- Co4Pd6Pt4Be [I4/mmm]: PBEsol (remark: the magnetic order is undecided) net magnetic moment μ 0.0 μ_B/atom
- PtSn3O5 [P-3m1]: r2SCAN+rVV10 net magnetic moment μ 0.0 μ_B/atom
- Ba3Mn4Zn4As4Te5 [P-4m2]: r2SCAN+rVV10 net magnetic moment μ 0.0 μ_B/atom
- Ti2In2N [R-3m]: r2SCAN net magnetic moment μ 0.0 μ_B/atom
- ZrGe7 [Pmma]: r2SCAN net magnetic moment μ 0.0 μ_B/atom
- GeIr2O6 [Pnnm]: r2SCAN net magnetic moment μ 0.0 μ_B/atom
- SrCuMn2O5 [P21/c]: r2SCAN+U net magnetic moment μ 0.0 μ_B/atom
- Al2GeSb2 [P-42m]: r2SCAN+rVV10 net magnetic moment μ 0.0 μ_B/atom